Al$_2$SiSe in I$\bar{4}$2d, tetragonal, at a pressure of 4 GPa by evGW0@r²SCAN → computed bandgap 1.88 eV
ordered InAs$_{0.25}$Sb$_{0.75}$ in Pc, monoclinic by r2SCAN → computed bandgap 0.00 eV
Sc$_2$ZrTiCo$_4$ in P4/mmm, tetragonal, +1.2% biaxial strain parallel to (100) by PBEsol+DMFT → long-time d-shell moment in the paramagnet (maximum over sites) 0.420 Bohr magnetons, maximum equal-time d-shell moment 1.625 Bohr magnetons, mass enhancement m*/m 1.698
Ti$_2$VTe$_4$ in P$\bar{1}$, triclinic by PBEsol+DMFT → long-time d-shell moment in the paramagnet (maximum over sites) 2.514 Bohr magnetons, maximum equal-time d-shell moment 2.856 Bohr magnetons
RuNi$_3$Al$_4$ in P4/mmm, tetragonal by LDA → DOS near E$_F$ (about ±0.2 eV) 0.371 states/eV per atom
GdScSi in I4/mmm by optPBE-vdW → DOS near E$_F$ (about ±0.2 eV) 0.836 states/eV per atom, near-E$_F$ spin polarization 12.05 %, highest spin moment of any atom 6.974 Bohr magnetons
Ga$_5$N$_4$Sb in R3m, rhombohedral, +1% biaxial strain parallel to (0001) by vdW-DF-cx → DOS near E$_F$ (about ±0.2 eV) 0.134 states/eV per atom
TiSnPtS$_6$ in R3, rhombohedral, -1% biaxial strain parallel to (0001) by HSE06+D3 → computed bandgap 1.69 eV